According to r2SCAN, a (11-20) slab of Be₂NbSi₂Y (space group P-3m1, trigonal) (film thickness 3.7 Å) has a specific surface energy of 2.03 J/m².
At the PBEsol level, the (100) surface of Zn4Se2TeS (space group I-42m) (8.5 Å film) shows a specific surface energy of 0.87 J/m².
According to PBEsol, a (100) slab of matlockite-type BrFSr (film thickness 10.4 Å) has a specific surface energy of 0.48 J/m².
At the r2SCAN level, a (110) slab of B3 OZn (film thickness 9.7 Å) shows a specific surface energy of 1.16 J/m².
According to PBE, the (11-20) surface of InGaSb2 (space group P3m1) (8.9 Å film) (remark: doubtful: it includes the strain energy of another functional's geometry) has a specific surface energy of 0.32 J/m².
At the LDA (VWN) level, a (11-20) slab of yuanjiangite (AuSn) (film thickness 8.6 Å) (remark: doubtful: it includes the strain energy of another functional's geometry) shows a specific surface energy of 0.87 J/m².
At the r2SCAN level, the (010) surface of PdNiGe2 (space group Pmc21) (6.0 Å film) shows a specific surface energy of 1.54 J/m².
According to PBE, the (11-20) surface of CdZnO2 (space group R3m) (10.1 Å film) (remark: doubtful: it includes the strain energy of another functional's geometry) has a specific surface energy of 0.60 J/m².
At the LDA level, a (100) slab of rutile O₂V (space group P4₂/mnm, tetragonal) (film thickness 4.5 Å) (remark: doubtful: it includes the strain energy of another functional's geometry) shows a specific surface energy of 1.25 J/m².
According to LDA, a (110) slab of Ga₂Ni₃Sb₂ (space group C2/m, monoclinic) (film thickness 10.9 Å) (remark: doubtful: it includes the strain energy of another functional's geometry) has a specific surface energy of 1.29 J/m².
At the SevenNet-0 (machine-learned potential) level, a (100) slab of GeMnSn (space group P4/nmm, tetragonal) (film thickness 8.6 Å) (remark: not the ground state) shows a specific surface energy of 0.52 J/m².
At the PET-OMAD-S (machine-learned potential) level, a (110) slab of zinc-blende SeZn (space group F-43m, cubic) (film thickness 10.0 Å) shows a specific surface energy of 0.40 J/m². In experiments on it, the surface energy is 0.6 J/m² ((110) face, fracture energy, fracture experiments).
At the PBEsol+D3(BJ) level, a (001) slab of GeN₄Si₂ (space group P2₁/m, monoclinic) (film thickness 13.6 Å) (remark: doubtful: it includes the strain energy of another functional's geometry) shows a specific surface energy of 2.43 J/m².
According to LDA, a (110) slab of c-BP (film thickness 9.5 Å) has a specific surface energy of 2.39 J/m².
According to PBE, the (110) surface of VCo2Sn (space group Fm-3m) (6.4 Å film) has a specific surface energy of 1.59 J/m².
According to SevenNet-l3i5+D3(BJ) (machine-learned potential), a (010) slab of AlAsIn₂P₂ (space group Cm, monoclinic) (film thickness 10.3 Å) has a specific surface energy of 0.84 J/m².
At the PET-MAD-S 1.6 (machine-learned potential) level, a (010) slab of Cd₂HgS₂Se (space group Cm, monoclinic) (film thickness 8.3 Å) shows a specific surface energy of 0.34 J/m².
At the MACE-MPA-0 (machine-learned potential) level, a (11-20) slab of GeMgN₂ (space group P3m1, trigonal) (film thickness 6.4 Å) shows a specific surface energy of 1.30 J/m².
At the r2SCAN level, a (001) slab of MoW₂ (space group I4/mmm, tetragonal) (film thickness 9.4 Å) (remark: doubtful: it includes the strain energy of another functional's geometry) shows a specific surface energy of 4.34 J/m².
According to LDA, a (11-20) slab of As₂BeGe (space group R3m, rhombohedral) (film thickness 3.8 Å) has a specific surface energy of 0.78 J/m².
At the PBEsol level, a (100) slab of CoNiSi₄ (space group P4/nmm, tetragonal) (film thickness 5.6 Å) shows a specific surface energy of 1.82 J/m².
At the r2SCAN level, a (11-20) slab of PbSe₂Sn (space group R-3m, rhombohedral) (film thickness 13.0 Å) shows a specific surface energy of 0.24 J/m².
According to PET-OMAD-S (machine-learned potential), a (11-20) slab of BiCu (space group P6₃/mmc, hexagonal) (film thickness 6.5 Å) has a specific surface energy of 0.72 J/m².
At the PET-MAD-S 1.6+D3(BJ) (machine-learned potential) level, a (11-20) slab of CuPt-type In₀.₅Al₀.₅P (film thickness 4.0 Å) shows a specific surface energy of 0.79 J/m².